First-principles data

| crystal | system | theory | remark | result |
|---|---|---|---|---|
| Si(111):H (1 H per top Si) | etch step (*Si)GeCl3 + HCl(g) → *SiH + GeCl4(g) (HCl breaking the last Ge-Si back bond), 1.15 nm² cell | transition-state theory on RPBE//r²SCAN+rVV10 | r2SCAN+rVV10 missed its lab check on barriers | decadic logarithm of the barrier-crossing frequency per vacant site in s⁻¹ from the gas at 1 Torr and 25 °C -39.0; decadic logarithm of the barrier-crossing frequency per vacant site in s⁻¹ from the gas at 1 Torr and 250 °C -21.0; decadic logarithm of the barrier-crossing frequency per vacant site in s⁻¹ from the gas at 1 Torr and 600 °C -11.2 |
| α-cristobalite SiO2(101) with 4.9 single silanols per nm² | etch step (*O)3Si(CF3) + HF(g) → (*O)3SiF + CHF3(g) (HF replacing CF3), 1.63 nm² cell | transition-state theory on HSE06-D3(BJ)//r²SCAN+rVV10 | r2SCAN+rVV10 missed its lab check on barriers | decadic logarithm of the barrier-crossing frequency per vacant site in s⁻¹ from the gas at 1 Torr and 250 °C -15.5; decadic logarithm of the barrier-crossing frequency per vacant site in s⁻¹ from the gas at 1 Torr and 600 °C -8.1; decadic logarithm of the barrier-crossing rate constant in s⁻¹ from the adsorbed state at 25 °C -29.4; decadic logarithm of the barrier-crossing rate constant in s⁻¹ from the adsorbed state at 250 °C -11.1; decadic logarithm of the barrier-crossing rate constant in s⁻¹ from the adsorbed state at 600 °C -1.4 |